Computed values

compound  symmetry  functional  result
Ba5Ir2O9  P321, trigonal  r2SCAN  Ba c-axis RMS displacement at 298 K 0.091 Å; root-mean-square displacement of barium perpendicular to the c axis at 298 K 0.097 Å; Ir c-axis RMS displacement at 298 K 0.060 Å; root-mean-square displacement of iridium perpendicular to the c axis at 298 K 0.068 Å; O c-axis RMS displacement at 298 K 0.091 Å; root-mean-square displacement of oxygen perpendicular to the c axis at 298 K 0.096 Å
CaO6SbTa  P-31c, trigonal  r2SCAN  Ca c-axis RMS displacement at 298 K 0.079 Å; root-mean-square displacement of calcium perpendicular to the c axis at 298 K 0.092 Å; Ta c-axis RMS displacement at 298 K 0.093 Å; root-mean-square displacement of tantalum perpendicular to the c axis at 298 K 0.063 Å; Sb c-axis RMS displacement at 298 K 0.077 Å; root-mean-square displacement of antimony perpendicular to the c axis at 298 K 0.062 Å
Sr2CuCrO3S  P4/nmm  r2SCAN  Sr c-axis RMS displacement at 298 K 0.074 Å; root-mean-square displacement of strontium perpendicular to the c axis at 298 K 0.078 Å; Cu c-axis RMS displacement at 298 K 0.124 Å; root-mean-square displacement of copper perpendicular to the c axis at 298 K 0.135 Å; Cr c-axis RMS displacement at 298 K 0.071 Å; root-mean-square displacement of chromium perpendicular to the c axis at 298 K 0.055 Å
O2Ta  Pbca, orthorhombic  r2SCAN  Ta a-axis RMS displacement at 298 K 0.054 Å; Ta rms displacement from equilibrium along b, ⟨u_b²⟩^(1/2), at 298 K 0.053 Å; Ta c-axis RMS displacement at 298 K 0.053 Å; O a-axis RMS displacement at 298 K 0.069 Å; O rms displacement from equilibrium along b, ⟨u_b²⟩^(1/2), at 298 K 0.073 Å; O c-axis RMS displacement at 298 K 0.073 Å
Cl2NbSe2  P-1, triclinic  r2SCAN+rVV10  Nb a-axis RMS displacement at 298 K 0.083 Å; Nb rms displacement from equilibrium along b, ⟨u_b²⟩^(1/2), at 298 K 0.076 Å; Nb c-axis RMS displacement at 298 K 0.099 Å; Se a-axis RMS displacement at 298 K 0.105 Å; Se rms displacement from equilibrium along b, ⟨u_b²⟩^(1/2), at 298 K 0.103 Å; Se c-axis RMS displacement at 298 K 0.119 Å
CsS2Tm  R-3m, rhombohedral  r2SCAN+rVV10  Cs c-axis RMS displacement at 298 K 0.111 Å; root-mean-square displacement of cesium perpendicular to the c axis at 298 K 0.126 Å; Tm c-axis RMS displacement at 298 K 0.089 Å; root-mean-square displacement of thulium perpendicular to the c axis at 298 K 0.082 Å; S c-axis RMS displacement at 298 K 0.089 Å; root-mean-square displacement of sulfur perpendicular to the c axis at 298 K 0.090 Å
K4Mo2O6S2·3H2O  C2/c, monoclinic  r2SCAN  S a-axis RMS displacement at 298 K 0.167 Å; S rms displacement from equilibrium along b, ⟨u_b²⟩^(1/2), at 298 K 0.146 Å; S c-axis RMS displacement at 298 K 0.188 Å
La6MgGe2S14  P3  r2SCAN  S c-axis RMS displacement at 298 K 0.094 Å; root-mean-square displacement of sulfur perpendicular to the c axis at 298 K 0.094 Å
YIr3B2  P6/mmm  r2SCAN  Y c-axis RMS displacement at 298 K 0.062 Å; root-mean-square displacement of yttrium perpendicular to the c axis at 298 K 0.091 Å; Ir c-axis RMS displacement at 298 K 0.093 Å; root-mean-square displacement of iridium perpendicular to the c axis at 298 K 0.059 Å; B c-axis RMS displacement at 298 K 0.071 Å; root-mean-square displacement of boron perpendicular to the c axis at 298 K 0.090 Å
BaDy2CuO5  Pnma  r2SCAN  Ba a-axis RMS displacement at 298 K 0.079 Å; Ba rms displacement from equilibrium along b, ⟨u_b²⟩^(1/2), at 298 K 0.080 Å; Ba c-axis RMS displacement at 298 K 0.093 Å; Dy a-axis RMS displacement at 298 K 0.060 Å; Dy rms displacement from equilibrium along b, ⟨u_b²⟩^(1/2), at 298 K 0.061 Å; Dy c-axis RMS displacement at 298 K 0.061 Å
GdFeO3-type BaS3Zr  -  r2SCAN+rVV10  Ba a-axis RMS displacement at 298 K 0.122 Å; Ba rms displacement from equilibrium along b, ⟨u_b²⟩^(1/2), at 298 K 0.111 Å; Ba c-axis RMS displacement at 298 K 0.124 Å; Zr a-axis RMS displacement at 298 K 0.087 Å; Zr rms displacement from equilibrium along b, ⟨u_b²⟩^(1/2), at 298 K 0.089 Å; Zr c-axis RMS displacement at 298 K 0.089 Å
ordered Ba0.5Sr0.25Ca0.25Se  P2/m, monoclinic  r2SCAN+rVV10  Ba a-axis RMS displacement at 298 K 0.099 Å; Ba rms displacement from equilibrium along b, ⟨u_b²⟩^(1/2), at 298 K 0.097 Å; Ba c-axis RMS displacement at 298 K 0.101 Å; Sr a-axis RMS displacement at 298 K 0.100 Å; Sr rms displacement from equilibrium along b, ⟨u_b²⟩^(1/2), at 298 K 0.096 Å; Sr c-axis RMS displacement at 298 K 0.096 Å